formula & case & theory & remark & result \\
\hline
OH-covered SiO₂ (0001) surface (α-quartz model) with 9.7 silanediol-type hydroxyls per nm², counted as OH & etch step (*O)2Si(OH)2 + HF(g) + HF(g) → (*O)SiF(OH)2 + *OH + HF(g) (HF breaking the Si-O back bond, with a second HF as the proton's relay), 1.44 nm² cell & r2SCAN+rVV10 & the saddle covers only a later part of the step & r(Si-F) at the TS, bond formed 1.67 Å; r(F-H) at the TS, bond formed 0.95 Å; r(O-H) at the TS, bond formed 0.99 Å; r‡(F-H), shorter of two cleaved bonds 1.57 Å; F–H distance at the saddle point, longer of two bonds broken by the reaction 3.14 Å; interatomic Si-O distance in the activated complex (bond cleaved by the reaction) 2.16 Å \\
Si(100)-(2×1), with one H on each dimer atom & etch step (*Si)2(*SiH)Si(CH3) + HF(g) → (*Si)2SiF(CH3) + *SiH2 (HF breaking the Si-Si dimer bond), 1.18 nm² cell & r2SCAN+rVV10 & - & Si-F distance at the transition state (a bond that the reaction forms) 2.08 Å; Si-H distance at the transition state (a bond that the reaction forms) 1.86 Å; fluorine–hydrogen separation in the transition state for the bond that breaks 1.11 Å; TS bond distance of the Si–Si bond cleaved in the reaction 3.10 Å; TS imaginary frequency (lower bound) 627 cm-1 \\